When an osmium-on-titanium substitution (OsTi) in tetragonal strontium titanate (charge -1, spin 1/2, about C4h symmetry, nucleus: O with 2 Ti at 1.94 to 1.98 Å and 2 Sr at 2.67 to 2.70 Å, 4.26 Å from the atom with the most spin, mean of 4 alike) is calculated with DD-PBE0 on HSE06 geometries (remark: some of the distortion may be the host's own), the ¹⁷O Fermi contact term is -0.51 MHz, the anisotropic ¹⁷O hyperfine coupling constant b (A∥ = a + 2b) is -0.62 MHz, the oxygen-17 quadrupole coupling constant (QCC) is -0.98 MHz and the Voronoi atomic spin population ρ is 0.004 electrons.
When a complex of a tantalum-on-zirconium substitution and an yttrium-on-zirconium substitution (TaZr–YZr) in monoclinic zirconia (space group P2₁/c, No. 14) (charge +1, spin 1/2, about C1 symmetry, nucleus: O with 1 Ta at 1.91 Å, 1 Zr at 2.22 Å and 1 Y at 2.23 Å, 2.86 Å from the atom with the most spin) is calculated with DD-PBE0 on HSE06 geometries, the ¹⁷O Fermi contact term is -5.00 MHz, the anisotropic ¹⁷O hyperfine coupling constant b (A∥ = a + 2b) is -5.08 MHz, the oxygen-17 quadrupole coupling constant (QCC) is 0.87 MHz and the Voronoi atomic spin population ρ is 0.028 electrons.
We ran DD-PBE0 on HSE06 geometries on Ga on Hf's site next to a vacancy of O in HfZrO4 (space group Pc) (polar orthorhombic phase, Hf and Zr in alternate (001) planes, charge -2, spin 1/2, on the O site with 2 Hf and 1 Zr at a mean 2.11 Å, about C1 symmetry, nucleus: O with 1 Hf at 2.02 Å, 1 Ga at 2.04 Å and 1 Zr at 2.15 Å, 4.19 Å from the atom with the most spin) and found that its ¹⁷O Fermi contact term is -16.8 MHz, its anisotropic ¹⁷O hyperfine coupling constant b (A∥ = a + 2b) is -1.89 MHz, its oxygen-17 quadrupole coupling constant (QCC) is -2.31 MHz and its Voronoi atomic spin population ρ is 0.017 electrons.
When a complex of a magnesium-on-hafnium substitution and a scandium-on-hafnium substitution (MgHf–ScHf) in baddeleyite-type hafnium oxide (charge 0, spin 1/2, about C1 symmetry, nucleus: O with 3 Hf at 2.05 to 2.12 Å, 3.26 Å from the atom with the most spin) is calculated with PBEsol on HSE06 geometries, the ¹⁷O Fermi contact term is -8.13 MHz, the anisotropic ¹⁷O hyperfine coupling constant b (A∥ = a + 2b) is -13.1 MHz, the oxygen-17 quadrupole coupling constant (QCC) is -0.97 MHz and the Voronoi atomic spin population ρ is 0.082 electrons.
We ran PBEsol on HSE06 geometries on Os on Si's site in alpha-quartz SiO2 (space group P3221) (charge +2, spin 1, about C2 symmetry, nucleus: O with 2 Si at 1.59 to 1.64 Å, 3.52 Å from the atom with the most spin, mean of 2 alike) (remark: the ground state is unsure) and found that its ¹⁷O Fermi contact term is -0.96 MHz, its anisotropic ¹⁷O hyperfine coupling constant b (A∥ = a + 2b) is -0.56 MHz, its oxygen-17 quadrupole coupling constant (QCC) is -4.95 MHz and its Voronoi atomic spin population ρ is 0.005 electrons.
When a rhodium-on-aluminum substitution (RhAl) in α-alumina (charge +2, spin 1, about C1 symmetry, nucleus: O with 3 Al at 1.89 to 2.06 Å and 1 Rh at 1.90 Å, 1.9 Å from the atom with the most spin) is calculated with DFT-HSE06, the ¹⁷O Fermi contact term is -8.40 MHz, the anisotropic ¹⁷O hyperfine coupling constant b (A∥ = a + 2b) is -15.3 MHz, the oxygen-17 quadrupole coupling constant (QCC) is -4.69 MHz, the asymmetry parameter η is 0.57, the Voronoi atomic spin population ρ is 0.168 electrons and the s contribution to the site's PAW-sphere spin magnetisation is 0.003 electrons.
When Ag on Zn's site next to Al on Zn's site in wurtzite ZnO (space group P63mc) (charge +1, spin 1/2, about C1 symmetry, nucleus: O with 3 Zn at 1.97 to 1.99 Å and 1 Ag at 2.12 Å, 2.12 Å from the atom with the most spin) is calculated with PBEsol on HSE06 geometries, the ¹⁷O Fermi contact term is -28.1 MHz, the anisotropic ¹⁷O hyperfine coupling constant b (A∥ = a + 2b) is -31.4 MHz, the oxygen-17 quadrupole coupling constant (QCC) is -3.06 MHz and the Voronoi atomic spin population ρ is 0.198 electrons.
When Hg on Sn's site in rutile SnO2 (space group P42/mnm) (charge 0, spin 1, about D2h symmetry, nucleus: O with 2 Sn at 2.04 to 2.05 Å and 1 Hg at 2.17 Å, 2.17 Å from the atom with the most spin, mean of 4 alike) is calculated with DD-PBE0 on HSE06 geometries, the ¹⁷O Fermi contact term is -29.2 MHz, the anisotropic ¹⁷O hyperfine coupling constant b (A∥ = a + 2b) is -20.6 MHz, the oxygen-17 quadrupole coupling constant (QCC) is 8.69 MHz and the Voronoi atomic spin population ρ is 0.244 electrons.
We ran PBEsol on HSE06 geometries on a manganese-on-hafnium substitution (MnHf) in hafnon (hafnium silicate) (charge +1, spin 2, about Cs symmetry, nucleus: O with 1 Si at 1.57 Å and 1 Hf at 2.07 Å, 2.74 Å from the atom with the most spin) (remark: the ground state is unsure) and found that its ¹⁷O Fermi contact term is -4.86 MHz, its anisotropic ¹⁷O hyperfine coupling constant b (A∥ = a + 2b) is -7.17 MHz, its oxygen-17 quadrupole coupling constant (QCC) is 3.54 MHz and its Voronoi atomic spin population ρ is 0.178 electrons.
We ran DD-PBE0 on HSE06 geometries on Ca on Y's site next to N on O's site in cubic Y2O3 (space group Ia-3) (charge -1, spin 1/2, on the Y site with 6 O at a mean 2.28 Å, about C1 symmetry, nucleus: O with 4 Y at 2.26 to 2.31 Å, 3.0 Å from the atom with the most spin) and found that its ¹⁷O Fermi contact term is -10.3 MHz, its anisotropic ¹⁷O hyperfine coupling constant b (A∥ = a + 2b) is -4.71 MHz and its Voronoi atomic spin population ρ is 0.028 electrons.
We ran DD-PBE0 on HSE06 geometries on a complex of a fluorine-on-oxygen substitution and a fluorine-on-oxygen substitution (FO–FO) in rock-salt magnesium oxide (charge +1, spin 1/2, about D2h symmetry, nucleus: O with 6 Mg at 2.09 to 2.12 Å, 3.64 Å from the atom with the most spin, mean of 8 alike) (remark: this charge is never the stable one) and found that its ¹⁷O Fermi contact term is -12.9 MHz, its anisotropic ¹⁷O hyperfine coupling constant b (A∥ = a + 2b) is -0.35 MHz and its Voronoi atomic spin population ρ is 0.004 electrons.
When a complex of an aluminum-on-silicon substitution and oxygen on the nitrogen site (AlSi–ON) in sinoite (disilicon dinitride oxide) (charge +1, spin 1/2, about C1 symmetry, nucleus: O with 2 Si at 1.73 Å and 1 Al at 1.85 Å, part of the defect, 2.89 Å from the atom with the most spin) is calculated with r2SCAN on HSE06 geometries (remark: in a test radical the isotropic part was over 25% off the all-electron value), the ¹⁷O Fermi contact term is 1.46 MHz and the anisotropic ¹⁷O hyperfine coupling constant b (A∥ = a + 2b) is -0.17 MHz.
We ran PBEsol on HSE06 geometries on a complex of a fluorine-on-oxygen substitution and an oxygen vacancy (FO–VO) in zircon (ZrSiO₄) (charge 0, spin 1/2, about Cs symmetry, nucleus: O with 1 Si at 1.63 Å and 2 Zr at 2.14 to 2.26 Å, 3.05 Å from the atom with the most spin, mean of 2 alike) (remark: this charge is never the stable one) and found that its ¹⁷O Fermi contact term is -21.8 MHz, its anisotropic ¹⁷O hyperfine coupling constant b (A∥ = a + 2b) is -4.83 MHz and its Voronoi atomic spin population ρ is 0.046 electrons.
We ran DFT-HSE06 on a cobalt-on-germanium substitution (CoGe) in rutile germanium dioxide (space group P4₂/mnm, No. 136) (charge 0, spin 1/2, about D2h symmetry, nucleus: O with 1 Co at 1.87 Å and 2 Ge at 1.89 Å, 1.87 Å from the atom with the most spin, mean of 2 alike) and found that its ¹⁷O Fermi contact term is -1.89 MHz, its anisotropic ¹⁷O hyperfine coupling constant b (A∥ = a + 2b) is -10.7 MHz, its oxygen-17 quadrupole coupling constant (QCC) is 8.19 MHz, its asymmetry parameter η is 0.45, its Voronoi atomic spin population ρ is 0.023 electrons and its local p-channel spin population (PAW-sphere projection) is 0.018 electrons.
We ran DD-PBE0 on HSE06 geometries on a complex of a magnesium-on-silicon substitution and an oxygen-on-carbon substitution (MgSi–OC) in 4H-silicon carbide (4H polytype, charge +1, spin 1/2, on the hexagonal site of C and the quasi-cubic site of Si, about C1 symmetry, nucleus: O with 3 Si at 1.91 to 1.92 Å and 1 Mg at 2.09 Å, part of the defect, 3.49 Å from the atom with the most spin) and found that its ¹⁷O Fermi contact term is 1.46 MHz, its anisotropic ¹⁷O hyperfine coupling constant b (A∥ = a + 2b) is -0.49 MHz, its oxygen-17 quadrupole coupling constant (QCC) is 4.67 MHz and its Voronoi atomic spin population ρ is 0.002 electrons.
We ran DD-PBE0 on HSE06 geometries on a potassium-on-gallium substitution (KGa) in monoclinic gallium oxide (charge -1, spin 1/2, on the Ga site with 6 O at a mean 2.00 Å, about C1 symmetry, nucleus: O with 3 Ga at 1.85 to 1.97 Å, 2.5 Å from the atom with the most spin) (remark: this charge is never the stable one) and found that its ¹⁷O Fermi contact term is -33.6 MHz, its anisotropic ¹⁷O hyperfine coupling constant b (A∥ = a + 2b) is -19.8 MHz, its oxygen-17 quadrupole coupling constant (QCC) is 3.45 MHz and its Voronoi atomic spin population ρ is 0.112 electrons.
We ran r2SCAN on HSE06 geometries on a complex of a nitrogen-on-oxygen substitution and a nitrogen-on-oxygen substitution (NO–NO) in anatase titanium dioxide (charge +1, spin 1/2, about Cs symmetry, nucleus: O with 3 Ti at 1.93 to 1.95 Å, 3.08 Å from the atom with the most spin, mean of 2 alike) (remark: this charge is never the stable one; in a test radical the isotropic part was over 25% off the all-electron value) and found that its ¹⁷O Fermi contact term is -1.97 MHz and its anisotropic ¹⁷O hyperfine coupling constant b (A∥ = a + 2b) is -0.98 MHz.